Calculated properties

1. AgVO2 (P4_12_12): PBE+U formation energy -1.53 eV/atom
2. antiperovskite Sc3InN (Pm-3m): SevenNet-l3i5 (machine-learned potential) formation energy -1.16 eV/atom